{"compound": "third transition state in the aqueous cleavage of the Si-O bond of Si(OH)2F-OSiH3 (a cluster model of SiO2) by acid hydrolysis with H3O⁺", "system": "2 further explicit waters, etchant at 1 mol/L, associative path; at this point: Si-O breaks", "method": "B3LYP-D4/C-PCM", "silicon–oxygen separation along the bond to the leaving group [Å]": 2.297, "imaginary frequency magnitude [cm⁻¹]": 131}
{"compound": "the third transition state in the aqueous cleavage of the Si-O bond of Si(OH)3-OSiH3 (a cluster model of SiO2) by HF with HCl", "system": "3 further explicit waters, etchant at 1 mol/L, its parts already together, associative path; at this point: Si-O breaks", "method": "B3LYP-D4/C-PCM", "silicon–oxygen separation along the bond to the leaving group [Å]": 2.267, "imaginary frequency magnitude [cm⁻¹]": 154}